| Compound | Space group | Theory | Result |
|---|---|---|---|
| Pd₂B | Pnnm, #58 | DFT-r2SCAN | rms displacement along one axis at 0 K (Pd) 0.037 Å; rms displacement along one axis at 0 K (B) 0.060 Å |
| Sc6Co16Si7 | Fm-3m | DFT-r2SCAN | rms displacement along one axis at 0 K (Sc) 0.044 Å; rms displacement along one axis at 0 K (Co) 0.038 Å; rms displacement along one axis at 0 K (Si) 0.046 Å |
| HgBeSe2 | I-42d | DFT-r2SCAN | rms displacement along one axis at 0 K (Hg) 0.043 Å; rms displacement along one axis at 0 K (Be) 0.070 Å; rms displacement along one axis at 0 K (Se) 0.042 Å |
| Na₂MoBr₆ | R3̄, #148 | r²SCAN+U+rVV10 | rms displacement along one axis at 0 K (Na) 0.079 Å; rms displacement along one axis at 0 K (Mo) 0.042 Å; rms displacement along one axis at 0 K (Br) 0.053 Å |
| Ba(NH₃)₂Br₂ | R3̄m, #166 | r²SCAN+rVV10 | rms displacement along one axis at 0 K (Ba) 0.044 Å; rms displacement along one axis at 0 K (N) 0.081 Å; rms displacement along one axis at 0 K (H) 0.162 Å; rms displacement along one axis at 0 K (Br) 0.052 Å |
| MgNi₂F₆ | P3̄1m, #162 | r²SCAN+U | rms displacement along one axis at 0 K (Mg) 0.050 Å; rms displacement along one axis at 0 K (Ni) 0.040 Å; rms displacement along one axis at 0 K (F) 0.058 Å |
| bcc K | - | DFT-r2SCAN | rms displacement along one axis at 0 K (K) 0.101 Å |
| rock-salt MnO | Fm-3m | r²SCAN+U | rms displacement along one axis at 0 K (Mn) 0.043 Å; rms displacement along one axis at 0 K (O) 0.058 Å |
| VO₂(R) | - | r²SCAN+U | rms displacement along one axis at 0 K (V) 0.040 Å; rms displacement along one axis at 0 K (O) 0.054 Å |
| LiMnBO3 | P-6 | r²SCAN+U | rms displacement along one axis at 0 K (Li) 0.079 Å; rms displacement along one axis at 0 K (Mn) 0.045 Å; rms displacement along one axis at 0 K (B) 0.053 Å; rms displacement along one axis at 0 K (O) 0.058 Å |
| Ba₂SrO₃ | Immm, #71 | DFT-r2SCAN | rms displacement along one axis at 0 K (Ba) 0.038 Å; rms displacement along one axis at 0 K (Sr) 0.042 Å; rms displacement along one axis at 0 K (O) 0.069 Å |
| Sm₃AgSiS₇ | P6₃, #173 | DFT-r2SCAN | rms displacement along one axis at 0 K (Ag) 0.042 Å; rms displacement along one axis at 0 K (Sm) 0.036 Å; rms displacement along one axis at 0 K (Si) 0.047 Å; rms displacement along one axis at 0 K (S) 0.051 Å |